Simulation summary

According to PBEsol at r²SCAN's lattice, the complex formed by a silicon atom occupying an aluminum lattice site and an oxygen vacancy in theta-aluminum(III) oxide in No. 12 (charge 0, at a 3-fold site of O, C1 symmetry) has an average Si–O bond length over 3 bonds to the defect Si of 1.738 Å.